{"compound": "Mo(110) (clean surface)", "system": "reaction Hf(NMe2)4 → C8H23HfN4* + H* (by C-H scission; Hf(NMe2)4 = tetrakis(dimethylamido)hafnium) at a full inhibitor layer of (dimethylamino)trimethylsilane (bound by SiMe3(NMe2) → SiC5H14N* + ½ H2; 2.0 per nm²), less one molecule per cell,, lateral cell area: 1.54 nm²", "method": "r2SCAN+rVV10", "Bader partial charge on the reacting Mo atom in the transition-state structure [e]": 0.16, "Bader partial charge on the reacting C atom in the transition-state structure [e]": 0.11, "Bader partial charge on the reacting H atom in the transition-state structure [e]": -0.17}